[DFT-r2SCAN] rutile titania [No. 136], titanium–oxygen divacancy, defect charge of -2 (remark: such values missed their lab check, which had only other elements): initial-state ΔBE(Ti 2p) vs. defect-free crystal (single atom at r = 2.5 Å from defect center) = -0.47 eV, initial-state ΔBE(Ti 2p) vs. defect-free crystal (single atom at r = 3.0 Å from defect center) = -0.46 eV, initial-state ΔBE(Ti 2p) vs. defect-free crystal (single atom at r = 3.3 Å from defect center) = -0.33 eV, initial-state ΔBE(Ti 2p) vs. defect-free crystal (single atom at r = 3.6 Å from defect center) = -0.58 eV, initial-state ΔBE(Ti 2p) vs. defect-free crystal (single atom at r = 4.4 Å from defect center) = -0.38 eV